Computed values

Q: What does DFT-r2SCAN give for Ca2Ag3 intermetallic in No. 64?
A: The bulk elastic modulus is 49 GPa.

Task: estimate the DFT-r2SCAN result for SrBiO3 (strontium bismuth oxide) in No. 15.
Answer: bulk elastic modulus 117 GPa

Q: What does DFT-r2SCAN give for LaCu2O4 (lanthanum copper oxide) in No. 15?
A: The bulk elastic modulus is 158 GPa.

Q: What does r2SCAN+rVV10 give for Na2S·5H2O in No. 63?
A: The bulk elastic modulus is 32 GPa.